Crystal; Space group; Theory; Maximum polar LO phonon wavenumber [1/cm]
chromium zirconium tantalum oxide CrZrTaO6; P42nm; r²SCAN+U and HSE06; 803
lanthanum uranium oxide La6UO12; R-3; r2SCAN; 611
barium perchlorate; Fddd; r2SCAN; 1266
CaAu2(SO4)4; C2/m; r2SCAN; 1351
Bi2ErO4Br; P4/mmm; r2SCAN; 546
strontium thioaluminate; Cccm; r2SCAN; 518
CdMgGe2As4; I-4; r²SCAN and r²SCAN+rVV10; 314
In2Ga3P3S3; Pmm2; r2SCAN; 395
double perovskite IrLa2NaO6; -; r²SCAN and HSE06; 693
In2Mg2Se4S; P-3m1; r²SCAN and r²SCAN+rVV10; 323
dichromium pentafluoride; C2/c; r²SCAN+U and HSE06; 729
Ba2NiF6; I4/mmm; r²SCAN+U and HSE06; 521